Computed values

Task: estimate the HSE06-D3(BJ)//r²SCAN+rVV10 result for the reaction C5H9O2* + H2O → tBuCOOH + OH* at a full inhibitor layer of pivalic acid (bound by tBuCOOH + OH* → C5H9O2* + H2O; 2.8 per nm²) on OH-terminated amorphous SiO$_2$ (4.1 OH nm⁻²) (A = 1.45 nm² per cell) (remark: r2SCAN+rVV10 missed its lab check on layers' densities and losses; a higher saddle may lie on the way; one patch of a glass that a learned potential made; the slab has a lower form).
Answer: activation barrier (from the adsorbed state) 0.80 eV and transition-state energy (relative to the separated reactants) 0.34 eV

Task: estimate the rev-vdW-DF2//r²SCAN+rVV10 result for the reaction [CH3S]* + MoCl5 → Cl* + [CH3S]MoCl4* at a full inhibitor layer of methanethiol (bound by MeSH → CH3S* + ½ H2; 8.1 per nm²) on bare W(110) (1.48 nm² cell) (remark: not checked against measurements; a lower path may exist; from a constrained structure, not a true saddle; the adsorbed precursor is ionized, so this holds only at about one per cell).
Answer: activation barrier (from the adsorbed state) 2.72 eV

Task: estimate the RPBE//r²SCAN+rVV10 result for the etch step *AlF + HCl(g) → *AlF-Cl + H (on 1 N) (HCl splitting its H-Cl bond) on AlN(10$\bar{1}$0) with each surface Al terminated by one F and each surface N by one H (simulation cell of 0.93 nm²) (remark: not checked against measurements; a higher saddle may lie on the way).
Answer: activation barrier (from the adsorbed state) 2.54 eV, transition-state energy (relative to the separated reactants) 2.54 eV and reverse barrier 1.18 eV

Q: What does rev-vdW-DF2//r²SCAN+rVV10 give for the etch step CHF3(g) → CHF2 (on 1 Cu) + F (on 3 Cu) (CHF3 breaking its C-F bond) on uncovered Cu(111) surface (surface area of 0.88 nm² per cell) (remark: not checked against measurements)?
A: The activation barrier (from the adsorbed state) is 1.73 eV, the transition-state energy (relative to the separated reactants) is 1.60 eV, the reverse barrier is 1.14 eV and the overall barrier (largest rise from any state to a later one) is 1.73 eV.

Task: estimate the RPBE//r²SCAN+rVV10 result for the etch step *Hf + *OH + HCl(g) + H2O(g) → *Hf-Cl + H2O(g) + H2O(g) (HCl turning OH into H2O, with H2O as the proton's relay) on aminated monoclinic HfO$_2$(001) surface carrying 3.8 μ-NH$_2$ and 3.8 μ-OH groups per nm² (surface area of 1.06 nm² per cell) (remark: not checked against measurements; a barrierless path may exist; the surface is metastable, as it has a lower form).
Answer: activation barrier (from the adsorbed state) 0.20 eV and transition-state energy (relative to the separated reactants) 0.24 eV

Task: estimate the rev-vdW-DF2//r²SCAN+rVV10 result for the reaction Mg(C5H5)2(g) → MgC5H5* + C5H5* (dissociative adsorption; MgC5H5 goes to the N atom and C5H5 to the In atom) at two bonded surface atoms (bare In and bare N) on clean InN (10$\bar{1}$0) (A = 1.61 nm² per surface cell) (remark: r2SCAN+rVV10 missed its lab check on barriers; a higher saddle may lie on the way; the saddle covers only a later part of the step; the saddle may be that of another motion).
Answer: activation barrier (from an intermediate) 0.76 eV, transition-state energy (relative to the separated reactants) -2.32 eV and reverse barrier (from an intermediate) 0.11 eV

Q: What does ωB97M-V//r²SCAN+rVV10 give for the reaction Ge-H* + aniline → Ge-NHPh* + H2 on Si0.5Ge0.5(100), with OH on each dimer's Si and H on its Ge, on alternate sides of the row (1.22 nm² cell) (remark: r2SCAN+rVV10 missed its lab check on barriers; one random arrangement of the alloy)?
A: The activation barrier (from the adsorbed state) is 1.82 eV and the transition-state energy (relative to the separated reactants) is 1.03 eV.

Task: estimate the r²SCAN+rVV10 result for the etch step (*Si)2(*SiH)SiH + HCl(g) → (*Si)2SiHCl + *SiH2 (HCl breaking the Si-Si dimer bond; biaxially strained by -2%) on Si(100)(2×1) with two H atoms per dimer (one on each Si) (simulation cell of 1.14 nm²) (remark: this method missed its lab check on barriers).
Answer: activation barrier (from the adsorbed state) 1.35 eV, transition-state energy (relative to the separated reactants) 1.20 eV, reverse barrier 2.09 eV and overall barrier (largest rise from any state to a later one) 1.35 eV

Task: estimate the r²SCAN+rVV10 result for the reaction O-H* + MoO2Cl2 → O-MoOCl2(OH)* on 4H-SiC(0001) with 1 ML of OH (one atop each surface Si) (A = 0.98 nm² per cell) (remark: this method missed its lab check on barriers; a higher saddle may lie on the way; a lower path may exist; an unconfirmed saddle; on the hexagonally stacked one of this polytype's two terraces).
Answer: activation barrier (from the adsorbed state) 1.54 eV and transition-state energy (relative to the separated reactants) 1.10 eV

Task: estimate the r²SCAN+rVV10 result for the etch step *MoOF2 + *F → MoOF3(g) (the Mo is an adatom, and takes F from the terrace) on Mo(110) with 3.6 F per nm² on its terrace (1.12 nm² cell) (remark: not checked against measurements).
Answer: activation barrier 0.47 eV

Task: estimate the rev-vdW-DF2//r²SCAN+rVV10 result for the ligand transfer O* + Htfac → O-H* + tfac* (tfac = trifluoroacetylacetonate), which hands tfac to a top Mo atom (originally bonded to 6 O) on clean (010) facet of α-MoO$_3$ (surface area of 1.29 nm² per cell) (remark: not checked against measurements; a lower path may exist; the slab may be too thin).
Answer: activation barrier (from the adsorbed state) 1.48 eV, transition-state energy (relative to the separated reactants) 1.17 eV, reverse barrier 0.80 eV and overall barrier (largest rise from any state to a later one) 1.48 eV

Task: estimate the RPBE//r²SCAN+rVV10 result for the reaction C3H8(g) → CH(CH3)2* + H* (dissociative adsorption; CH(CH3)2 goes to the Ga adatom and H to the N rest atom) at an adatom and the nearest rest atom (bare Ga and bare N) on 2×2 Ga adatom structure of clean GaN(000$\bar{1}$) (A = 1.05 nm² per surface cell) (remark: r2SCAN+rVV10 missed its lab check on barriers).
Answer: activation barrier (from the adsorbed state) 1.29 eV, transition-state energy (relative to the separated reactants) 1.48 eV, reverse barrier 3.42 eV and overall barrier (largest rise from any state to a later one) 1.48 eV

Task: estimate the r²SCAN+rVV10 result for the reaction N-H* + SiMe3Cl → N-SiMe3* + HCl (first ligand exchange) on β-Si3N4(0001) with 6.0 NH2 and 6.0 NH per nm² (1.50 nm² cell) (remark: this method missed its lab check on barriers).
Answer: activation barrier (from the adsorbed state) 1.04 eV, transition-state energy (relative to the separated reactants) 0.60 eV, reverse barrier (from an intermediate) 0.55 eV and overall barrier (largest rise from any state to a later one, desorption included) 1.04 eV

Task: estimate the HSE06-D3(BJ)//r²SCAN+rVV10 result for the reaction O-H* + HfCp2Cl2 → O-Hf(C5H5)2Cl* + HCl (HfCp2Cl2 = dichlorobis(cyclopentadienyl)hafnium) on W native oxide, modeled as a-WO$_3$ with 4.1 OH/nm² (A = 1.46 nm² per cell) (remark: r2SCAN+rVV10 missed its lab check on barriers; a lower path may exist; a structure isn't fully relaxed; one patch of a glass that a learned potential made).
Answer: activation barrier (from the adsorbed state) 0.72 eV and transition-state energy (relative to the separated reactants) -0.52 eV

Q: What does optB88-vdW//r²SCAN+rVV10 give for the reaction SiMe3(NMe2) → C5H14NSi* + H* (by C-H scission; SiMe3(NMe2) = (dimethylamino)trimethylsilane) on bare TiC(100) slab (A = 1.21 nm² per cell) (remark: r2SCAN+rVV10 missed its lab check on barriers)?
A: The activation barrier (from the adsorbed state) is 1.12 eV and the transition-state energy (relative to the separated reactants) is 0.02 eV.

Task: estimate the rev-vdW-DF2//r²SCAN+rVV10 result for the reaction Cl* + H* → HCl(g) (recombinative desorption) at neighbouring atoms of two dimers in one row (Si-Cl and Si-H) on Si(001)-2×1 with H termination outside the reaction site and one Ga substituted for the first atom's dimer partner (no H bonded to Ga, surface unit cell of 2.36 nm²) (remark: r2SCAN+rVV10 missed its lab check on barriers; a lower path may exist).
Answer: activation barrier 2.70 eV, reverse barrier (from the adsorbed products) -0.04 eV and overall barrier (largest rise from any state to a later one, desorption included) 3.01 eV